Simulation summary

r2SCAN gives YAg4Zn2 in I4/mmm a D(E) averaged from about 0.4 eV below to about 0.4 eV above E<sub>F</sub> of 0.415 states/eV per atom and a highest Γ-point phonon frequency of the simulation cell of 199.1 cm⁻¹.
LAK gives GaAl<sub>3</sub>Mn<sub>4</sub>Ge<sub>4</sub> in I4mm, no. 107 (remark: doubtful: it includes the strain energy of another functional's geometry) an E<sub>f</sub> of -0.04 eV/atom.
rVV10 gives AgCuSe<sub>4</sub>O<sub>10</sub> in P-1, no. 2 an average volume per atom of 14.9 Å^3/atom.
N12 predicts that Al<sub>3</sub>GaP<sub>2</sub>As<sub>2</sub> in R3m, no. 160 (in the GaAl<sub>3</sub>P<sub>2</sub>Sb<sub>2</sub> lattice) has a wavenumber of the lowest-lying optical phonon at the Brillouin zone centre (negative if imaginary) of 66.59 cm⁻¹.